Calculations on Rb2P3 (No. 69) with r2SCAN + spin-orbit coupling (remark: The undoped crystal's own electrons and holes change the coefficient by 10 μV/K or more up to 10¹⁸ per cm³ at 900 K, and the second set's often at heavier doping and lower temperature too. Those values hang on the gap, and on giving electrons and holes the same relaxation time. r2SCAN usually makes a gap too narrow. HSE06 gives these bands a gap of 1.35 eV) yield a S_undoped(600 K) with DOS scattering of -280 uV/K and a S_undoped(900 K) with DOS scattering of -152 uV/K.
Calculations on Ta2Rh2GaSb (I-42d) with r2SCAN + spin-orbit coupling (remark: The undoped crystal's own electrons and holes change the coefficient by 10 μV/K or more up to 10¹⁹ per cm³ at 900 K, and the second set's often at heavier doping and lower temperature too. Those values, of which some even have their sign reversed, hang on the gap, and on giving electrons and holes the same relaxation time. HSE06 gives these bands a gap of 1.27 eV) yield a S_undoped(600 K) with DOS scattering of -647 uV/K and a S_undoped(900 K) with DOS scattering of -477 uV/K.
Calculations on W3MoTe6Se2 (No. 156) with HSE06 + spin-orbit coupling yield a S_undoped(300 K) with DOS scattering of -276 uV/K, a S_undoped(600 K) with DOS scattering of -148 uV/K and a S_undoped(900 K) with DOS scattering of -133 uV/K.
With HSE06 + spin-orbit coupling, we obtain for Ca3PbH2 (No. 63) a S_undoped(300 K) with DOS scattering of -197 uV/K, a S_undoped(600 K) with DOS scattering of -171 uV/K and a S_undoped(900 K) with DOS scattering of -170 uV/K.